Computed values

Within CHGNet 0.3.0 (machine-learned potential), α-nickel sulphide in No. 194 is found to have a lowest zone-center optical phonon frequency (negative if imaginary) of -150.8 cm^-1. Within DFT-r2SCAN, ZrRu3C in Pm-3m (at 4 GPa) is found to have a volume of 13 Å3/atom. Na6S5O in P31m (-1% biaxial strain in the (0001) plane) was studied in DFT-PBEsol, where its unit cell dimension a equals 7.356 Å, its c-axis lattice parameter equals 5.225 Å, its ρ equals 2.131 g cm⁻³, its mean nearest-neighbor separation equals 2.260 Å, its shortest center-to-vertex distance in the O coordination polyhedron equals 1.713 Å and its distance from O to its farthest first-shell neighbor equals 1.713 Å. SSeSn₂ in No. 11 was studied in DFT (LDA), where its computed smallest valence-to-conduction band gap at the same k-point equals 0.738 eV.